DFT results

substitutional N on an O site near the amorphous HfO2/amorphous InGaZn4O7 interface, at a depth of 4.0 Å in amorphous InGaZn4O7 from interface 2, with 1 Ga and 2 Zn nearest neighbors / r²SCAN (remark: one site in one model; a metastable level in HSE06; the glass itself may hold the carrier; includes a wider rearrangement of the stack; not converged with the cell's size; the same calculation in HSE06 missed its lab check) / transition level above valence band of amorphous InGaZn4O7 (+4/+3) 0.67 eV
extra C atom at an interstitial site near the amorphous Al2O3/amorphous InGaZn4O7 interface, 0.1 Å into the amorphous Al2O3 from interface 2, bonded to 2 O + 1 Zn at charge +3, bonded to 1 Ga + 1 O + 1 Zn at charge 0 / TASK (remark: one site in one model; one charge is only metastable; the glass itself may hold the carrier; includes a wider rearrangement of the stack; the defect moves or rebonds away from this site; the same calculation in HSE06 missed its lab check) / transition level above valence band of amorphous InGaZn4O7 (+3/+2) -0.17 eV